{"formula": "Ti(NMe2)4 adsorbed on bare Si(100), with buckled dimers (p(2×2))", "case": "intact molecule, surface coverage 0.85 nm^-2", "xc": "ωB97M-V//r2SCAN+rVV10", "remark": "the same calculation in r2SCAN+rVV10 missed its lab check; partly dissociated, with a bond stretched by over 18%", "binding energy to the surface (negative if bound) [eV]": -3.73}
{"formula": "CH3Br on the silicon-terminated (021) surface of C49-phase TiSi2 (lattice parameters a < c < b)", "xc": "RPBE//rev-vdW-DF2", "remark": "the same calculation in rev-vdW-DF2 missed its lab check", "ΔE_ads (negative for stable adsorption) [eV]": 0.21, "E_form (ref. CH4(g), HBr(g), H2(g)) [eV]": 1.05}
{"formula": "CF2 adsorbate on the (010) face of fluorinated β-Ga2O3, 2.9 terminal F/nm² and 8.7 bridging F/nm²", "case": "intact molecule, surface coverage 0.73 nm^-2", "xc": "ωB97M-V//r2SCAN+rVV10", "remark": "not checked against measurements; the surface is metastable, as it has a lower form; a bond of the surface opens", "binding energy to the surface (negative if bound) [eV]": -1.65}
{"formula": "GaMe3 adsorbed on fluorinated anatase TiO2(101), with 5.2 terminal F and 5.2 bridging F per nm²", "case": "intact molecule, surface coverage 0.86 nm^-2", "xc": "rev-vdW-DF2//r2SCAN+rVV10", "remark": "not checked against measurements; the gap nearly closes, so it's sensitive to the cell and method", "binding energy to the surface (negative if bound) [eV]": -0.43}
{"formula": "Cu(Me-amd) adsorbed on Cu(111)", "case": "Me-amd: N,N'-dimethylacetamidinate", "xc": "rev-vdW-DF2", "remark": "this method missed its lab check", "ΔE_ads (negative for stable adsorption) [eV]": -3.00, "formation energy taking Cu(s), CH4(g), NH3(g) and H2(g) as the reference states [eV]": 4.51}
{"formula": "Mo(CO)6 on CO-precovered Mo(110) (4.6 CO/nm²)", "case": "1.75 nm² of surface per periodic cell", "xc": "RPBE//rev-vdW-DF2", "remark": "the same calculation in rev-vdW-DF2 missed its lab check on clean surfaces", "ΔE_ads (negative for stable adsorption) [eV]": -1.95, "change in adsorbate binding energy from the clean surface (positive = weakened, negative = strengthened) [eV]": 0.10}
{"formula": "Hf(NMe2)4 adsorbed on Ru(0001), with a quarter layer of O in hcp hollows (2×2)", "case": "intact molecule, surface coverage 0.99 nm^-2", "xc": "rev-vdW-DF2", "remark": "not checked against measurements", "binding energy to the surface (negative if bound) [eV]": -2.67}
{"formula": "cyclo[CH2CH2CH2CHCH]* on Si-terminated NiSi2(111)", "xc": "r2SCAN+rVV10//rev-vdW-DF2", "remark": "the same calculation in rev-vdW-DF2 missed its lab check", "ΔE_ads (negative for stable adsorption) [eV]": -1.39, "energy of formation from CH4(g) and H2(g) [eV]": 4.04}
{"formula": "HfCl4 adsorbed on chlorinated α-Al2O3(0001), with 5.1 terminal Cl and 5.1 bridging OH per nm²", "case": "intact molecule, surface coverage 0.73 nm^-2", "xc": "ωB97M-V//r2SCAN+rVV10", "remark": "not checked against measurements", "binding energy to the surface (negative if bound) [eV]": -0.42}
{"formula": "Zn(C2H5)F* on W(110)", "xc": "r2SCAN+rVV10//rev-vdW-DF2", "remark": "the same calculation in rev-vdW-DF2 missed its lab check; an adsorbate has partly split", "ΔE_ads (negative for stable adsorption) [eV]": -2.42, "formation energy taking Zn(s), CH4(g), HF(g) and H2(g) as the reference states [eV]": -0.32}
{"formula": "O2 adsorbate on a clean wurtzite ZnO(10-10) slab", "case": "intact molecule, surface coverage 0.75 nm^-2", "xc": "RPBE-D3//r2SCAN+rVV10", "remark": "not checked against measurements", "binding energy to the surface (negative if bound) [eV]": -0.13}
{"formula": "HfCl4 adsorbed on Pt(111), with a quarter layer of O in fcc hollows (2×2)", "case": "coverage 0.94 per nm², intact", "xc": "vdW-DF2", "remark": "not checked against measurements; a bond of the surface opens", "binding energy to the surface (negative if bound) [eV]": -1.01}
{"formula": "CO2 adsorbed on β-Si3N4(0001) with 6.0 OH and 6.0 NH per nm²", "case": "coverage 0.67 per nm², intact", "xc": "r2SCAN+rVV10", "remark": "not checked against measurements; the surface is metastable, as it has a lower form", "binding energy to the surface (negative if bound) [eV]": -0.31}
{"formula": "GaMe3 adsorbed on hydroxylated monoclinic HfO2(-111), with 2.3 terminal OH, 2.3 bridging OH and 2.3 H2O per nm²", "case": "coverage 0.76 per nm², intact", "xc": "rev-vdW-DF2//r2SCAN+rVV10", "remark": "not checked against measurements; a bond of the surface opens", "binding energy to the surface (negative if bound) [eV]": -0.78}
{"formula": "XeF2 adsorbed on a free monolayer of WSe2", "case": "coverage 0.66 per nm², intact", "xc": "r2SCAN+rVV10", "remark": "not checked against measurements", "binding energy to the surface (negative if bound) [eV]": -0.28}
{"formula": "SiFI3 adsorbate on the Co/Si-terminated CoSi(100) facet", "xc": "RPBE//rev-vdW-DF2", "remark": "the same calculation in rev-vdW-DF2 missed its lab check", "ΔE_ads (negative for stable adsorption) [eV]": -1.23, "formation energy w.r.t. HF(g) + SiH4(g) + HI(g) + H2(g) [eV]": -4.04}